[r2SCAN] ScSi in Cmcm, scandium vacancy neighboring interstitial carbon (remark: not checked against measurements; only metastable, as the same atoms are lower as a pair): defect formation energy relative to the lowest-energy C site at the Sc-rich limit where a native defect becomes spontaneous = 6.12 eV, defect formation energy relative to the lowest-energy C site at the Si-rich limit where a native defect becomes spontaneous = 1.14 eV, formation energy relative to the most stable C site, at the midpoint of the chemical potential range = 2.93 eV
[r2SCAN] Al3Ti in I4/mmm, aluminum vacancy neighboring interstitial carbon, vacancy on the 2b Al site, D022 structure (remark: not checked against measurements): defect formation energy relative to the lowest-energy C site at the Al-rich limit where a native defect becomes spontaneous = 2.17 eV, defect formation energy relative to the lowest-energy C site at the Ti-rich limit where a native defect becomes spontaneous = 1.50 eV, formation energy relative to the most stable C site, at the midpoint of the chemical potential range = 1.83 eV
[PBEsol] RhSi in P213, interstitial carbon (remark: not checked against measurements): defect formation energy relative to the lowest-energy C site at the Si-rich limit where a native defect becomes spontaneous = 0.37 eV